rhombohedral BiY3Tl4S8 in No. 166
functional: r²SCAN shifted to the HSE06 gap+SOC
zero-frequency electronic refractive index: 2.89
electronic part of the relative permittivity (εel): 8.36
refractive index at 589 nm: 3.36
Δn(λ → ∞): 0.088
double refraction for 589 nm light: 0.152
optical absorption edge at 1 μm⁻¹ (direct transitions only): 1.65 eV

Rb3GdF6 in C2/m
functional: r²SCAN shifted to the HSE06 gap
zero-frequency electronic refractive index: 1.42
electronic part of the relative permittivity (εel): 2.01
refractive index at 589 nm: 1.42
Δn(λ → ∞): 0.003
double refraction for 589 nm light: 0.004
Abbe no.: 98

Ca2Sb2O7 in Fd-3m
functional: r²SCAN shifted to the HSE06 gap
zero-frequency electronic refractive index: 1.90
electronic part of the relative permittivity (εel): 3.63
refractive index at 589 nm: 1.91
optical absorption edge at 1 μm⁻¹ (direct transitions only): 1.50 eV
calculated onset–gap separation (E_onset − E_gap): 0.06 eV
optical absorption edge at 10 μm⁻¹ (direct transitions only): 5.26 eV

monoclinic cesium hydroselenide (CsSeH) in No. 11
functional: r²SCAN+rVV10 shifted to the HSE06 gap
zero-frequency electronic refractive index: 1.87
electronic part of the relative permittivity (εel): 3.51
refractive index at 589 nm: 1.93
Δn(λ → ∞): 0.105
double refraction for 589 nm light: 0.112
Abbe no.: 23